Crystal; Method; Remark; ZPVE correction to the penetration barrier from the adsorption site [eV]
one Cl atom on free-standing monolayer 1H-MoS2 with two S vacancies, one in each face and as close as they can be; r2SCAN+rVV10; bonds of the sheet break open; 0.00